Computed values

| compound | symmetry | system | theory | elastic constant C33 [GPa] | elastic constant C44 [GPa] | Hill-averaged Poisson ratio | longitudinal wave speed cL in a polycrystal [km s⁻¹] | shear sound speed (polycrystalline) [km s⁻¹] | θD from elastic constants [K] | experiment |
|---|---|---|---|---|---|---|---|---|---|---|
| chalcopyrite CuGaSe₂ | I-42d | external pressure of 1 GPa | r2SCAN | 102.8 | 44.55 | 0.310 | 4.588 | 2.409 | 288.3 | CuGaSe2 (chalcopyrite, I-42d) at ambient pressure: Debye temperature 280 K |